Computed values

HoRh₂B₂C(100) (space group #139), 3.7 Å film
functional: PET-OMat-S (machine-learned potential)
remark: not the ground state
surface energy: 1.66 J/m2

YVN₂ (space group #194), neutral antisite Y on the vanadium sublattice, 32-atom cell, from the pure elements
functional: MS1
defect formation energy: 0.41 eV

elpasolite Rb₂NaCrF₆(110), 11.9 Å film
functional: HSE06
largest spin moment on one atom: 2.582 μB

PdCrO₄ (space group #65)
functional: HSE06
largest spin moment on one atom: 2.043 μB

LaRuIrP2 (space group I-4m2)
functional: HISS
volume: 17.6 Å³/atom

MgIr₂In (space group #225)
functional: r2SCAN+SOC
remark: doubtful: it includes the strain energy of another functional's geometry
energy of formation: -0.29 eV/atom

Rb₂VCl₃F (space group #71)
functional: r2SCAN
remark: not the ground state; doubtful
mean electron mass: 1.01 m_e

IrCoCu₂Al₆ (space group #156), Au at the Ir position, 1 in 4
functional: PBEsol
substitution energy: 1.13 eV

RbMgBi(100) (space group #129), 4.9 Å film
functional: HISS
electron affinity: 1.82 eV

Zr₂Co₂Al(100) (space group #71), 8.0 Å film
functional: r2SCAN
surface energy: 2.07 J/m2

LaIrGe(112̄0) (space group #194), 6.4 Å film
functional: PBEsol
density of states within about 0.2 eV of the Fermi level: 1.091 states/eV per atom

InGa₃(100) (space group #139), 8.1 Å film
functional: PBEsol
remark: doubtful
density of states within about 0.2 eV of the Fermi level: 0.402 states/eV per atom

CdHg₃Se₃Te (space group #160), As at the Te position, 1 in 4
functional: r2SCAN
lattice constant a: 8.812 Å
lattice constant c: 10.83 Å
mean distance from the doped site to its 4 nearest neighbours: 2.564 Å
change in volume per atom: -1.611 %

PdNi₂Ge₂Si (space group #99), neutral missing Pd atom, 24-atom cell
functional: PBEsol
density of states within about 0.4 eV of the Fermi level: 0.479 states/eV per atom

K₂Li₂RhO₄ (space group #12)
functional: r2SCAN+D3(BJ)
largest spin moment on one atom: 0.564 μB

CuBC4N4 (space group P-43m), Zn substituting for N, 1 in 16
functional: HSE06
lattice constant a: 5.510 Å
mean distance from the doped site to its nearest neighbour: 1.882 Å
change in volume per atom: 3.935 %

CoIn₅ (space group #140)
functional: PBEsol+DMFT
largest lasting moment of a d shell in the paramagnet: 0.237 μB
largest instantaneous moment of a d shell: 1.439 μB
mass enhancement of the quasiparticles: 1.230

MnNi₅(010) (space group #65), 10.5 Å film
functional: HSEsol
density of states within about 0.2 eV of the Fermi level: 0.265 states/eV per atom
spin polarisation near the Fermi level: -18.11 %
largest spin moment on one atom: 3.761 μB

InGaSSe, Pb at the Ga position in a sheet, 1 in 9
functional: HSE06
remark: doubtful
ionization energy: 5.65 eV

PuTa₂Rh₉ (space group #164)
functional: WC
remark: doubtful: it includes the strain energy of another functional's geometry
energy of mixing from PuRh3 and TaRh3 in the Pm-3m structure: -62.81 meV/atom

Ag₂CrGaF₈(010) (space group #65), 7.6 Å film
functional: HSE06
ionization energy: 8.25 eV

Ba₄Sr₃MgSi₄ (space group #6)
functional: PBEsol
energy of formation: -0.38 eV/atom

V₅Cr₄Ni(110) (space group #123), 4.1 Å film
functional: PBEsol
work function: 4.70 eV

TaNb₂ (space group #65)
functional: r2SCAN+SOC
density of states within about 0.2 eV of the Fermi level: 1.404 states/eV per atom

LaFe₂Ga₉ (space group #191), neutral interstitial Ga, 24-atom cell, from the pure elements
functional: vdW-DF-C09
remark: doubtful: it includes the strain energy of another functional's geometry
defect formation energy: 1.51 eV

NiV2O6 (space group Amm2), (010) surface, 8.0 Å film
functional: HSEsol
net moment: 0.22 μB/atom

Ta2NiRh3 (space group C2)
functional: LDA
remark: doubtful: it includes the strain energy of another functional's geometry
energy of formation: -0.38 eV/atom

Al₃P₂As (space group #115), neutral missing Al atom (site 1 of 4), 48-atom cell
functional: HSE06
remark: doubtful
net spin moment of the cell: 0.500 μB
largest spin moment on one atom: 0.053 μB

Rb₂CaZn₂Se₄(010) (space group #12), 8.2 Å film
functional: LDA
ionization energy: 4.34 eV

TiTa₂Ru₄Al (space group #166)
functional: WC
remark: doubtful: it includes the strain energy of another functional's geometry
energy of formation: -0.64 eV/atom

Li2NbO3 (space group C2/m), (010) surface, 4.4 Å film
functional: PBEsol
calculated band gap: 2.29 eV

Ba₂MgAsSb, (100) slab, about 10 Å thick (on the ordered crystal's own axes), with Sr for the outermost Ba
functional: vdW-DF3-opt2
ionization energy: 3.87 eV